r2SCAN on HSE06 geometries predicts that Ga on Ti's site in rutile TiO2 [P42/mnm] (charge 0, spin 1/2, about C1 symmetry, nucleus: Ti with 6 O at 1.81 to 2.14 Å, 2.14 Å from the atom with the most spin) (remark: in a test radical the isotropic part was over 25% off the all-electron value) has a ⁴⁷Ti isotropic hyperfine coupling constant of 3.78 MHz and an A_dip(⁴⁷Ti) (A∥ = A_iso + 2A_dip) of -0.21 MHz.